Simulation summary

We ran r²SCAN+rVV10 on Hg2MnTe3 in P3m1 and found that its electric field gradient (EFG) Vzz at manganese nuclei is 0.22 ×10²¹ V/m², its EFG asymmetry parameter η at the Mn site is 0.56, its Mn NQCC (absolute value) is 1.72 MHz and its position of the highest-frequency peak in the manganese NQR spectrum is 0.490 MHz. When Y2RuGa in P4/mmm is calculated with r2SCAN, the electric field gradient (EFG) Vzz at yttrium nuclei is -0.01 ×10²¹ V/m², the electric field gradient (EFG) Vzz at ruthenium nuclei is 4.24 ×10²¹ V/m², the EFG asymmetry parameter η at the Ru site is 0.00, the Ru NQCC (absolute value) is 47.2 MHz, the position of the highest-frequency peak in the ruthenium NQR spectrum is 14.2 MHz and the electric field gradient (EFG) Vzz at gallium nuclei is -0.63 ×10²¹ V/m². When C12H10CuN2O6 in Cc is calculated with r²SCAN+rVV10, the electric field gradient (EFG) Vzz at copper nuclei is -12.8 ×10²¹ V/m², the EFG asymmetry parameter η at the Cu site is 0.39, the Cu NQCC (absolute value) is 67.9 MHz and the position of the highest-frequency peak in the copper NQR spectrum is 34.8 MHz. When HfPd12Cu6 in R-3 is calculated with r2SCAN, the electric field gradient (EFG) Vzz at hafnium nuclei is -3.28 ×10²¹ V/m², the EFG asymmetry parameter η at the Hf site is 0.00, the Hf NQCC (absolute value) is 267 MHz, the position of the highest-frequency peak in the hafnium NQR spectrum is 57.2 MHz, the electric field gradient (EFG) Vzz at copper nuclei is 0.71 ×10²¹ V/m² and the EFG asymmetry parameter η at the Cu site is 0.45. When Cs3TlCe2Te6 in C2/m is calculated with r²SCAN+rVV10, the electric field gradient (EFG) Vzz at thallium nuclei is -2.96 ×10²¹ V/m² and the EFG asymmetry parameter η at the Tl site is 0.81. When YScGe2 in Pmc21 is calculated with r2SCAN, the electric field gradient (EFG) Vzz at yttrium nuclei is -1.96 ×10²¹ V/m², the EFG asymmetry parameter η at the Y site is 0.68, the electric field gradient (EFG) Vzz at scandium nuclei is 0.59 ×10²¹ V/m², the EFG asymmetry parameter η at the Sc site is 0.60, the Sc NQCC (absolute value) is 3.15 MHz and the position of the highest-frequency peak in the scandium NQR spectrum is 0.649 MHz. We ran r²SCAN+U on Mg2FeF6 in P42/mnm and found that its electric field gradient (EFG) Vzz at magnesium nuclei is 0.81 ×10²¹ V/m², its EFG asymmetry parameter η at the Mg site is 0.47, its Mg NQCC (absolute value) is 3.88 MHz, its position of the highest-frequency peak in the magnesium NQR spectrum is 1.12 MHz, its electric field gradient (EFG) Vzz at iron nuclei is 18.7 ×10²¹ V/m² and its EFG asymmetry parameter η at the Fe site is 0.21. We ran r2SCAN on LiTlSeO4 in P63 and found that its electric field gradient (EFG) Vzz at lithium nuclei is 0.056 ×10²¹ V/m², its EFG asymmetry parameter η at the Li site is 0.00, its Li NQCC (absolute value) is 0.054 MHz, its position of the highest-frequency peak in the lithium NQR spectrum is 0.027 MHz, its electric field gradient (EFG) Vzz at thallium nuclei is -4.76 ×10²¹ V/m² and its EFG asymmetry parameter η at the Tl site is 0.00. When CsAg2Ca2F7 in I4/mmm is calculated with r2SCAN, the electric field gradient (EFG) Vzz at calcium nuclei is -0.89 ×10²¹ V/m², the EFG asymmetry parameter η at the Ca site is 0.00, the Ca NQCC (absolute value) is 0.874 MHz and the position of the highest-frequency peak in the calcium NQR spectrum is 0.187 MHz. We ran r2SCAN on Sr3AlO4F in I4/mcm and found that its electric field gradient (EFG) Vzz at aluminum nuclei is -1.54 ×10²¹ V/m², its EFG asymmetry parameter η at the Al site is 0.00, its Al NQCC (absolute value) is 5.45 MHz, its position of the highest-frequency peak in the aluminum NQR spectrum is 1.64 MHz, its electric field gradient (EFG) Vzz at oxygen nuclei is -2.06 ×10²¹ V/m² and its EFG asymmetry parameter η at the O site is 0.25. We ran r2SCAN on La3Co2Ge2 in Immm and found that its electric field gradient (EFG) Vzz at cobalt nuclei is -4.32 ×10²¹ V/m², its EFG asymmetry parameter η at the Co site is 0.43, its Co NQCC (absolute value) is 43.9 MHz, its position of the highest-frequency peak in the cobalt NQR spectrum is 9.23 MHz, its electric field gradient (EFG) Vzz at germanium nuclei is 2.08 ×10²¹ V/m² and its EFG asymmetry parameter η at the Ge site is 0.85. When Cs2RbCa2F7 in I4/mmm is calculated with r2SCAN, the electric field gradient (EFG) Vzz at cesium nuclei is -2.45 ×10²¹ V/m², the EFG asymmetry parameter η at the Cs site is 0.00, the Cs NQCC (absolute value) is 0.204 MHz, the position of the highest-frequency peak in the cesium NQR spectrum is 0.044 MHz, the electric field gradient (EFG) Vzz at rubidium nuclei is 0.36 ×10²¹ V/m² and the EFG asymmetry parameter η at the Rb site is 0.00.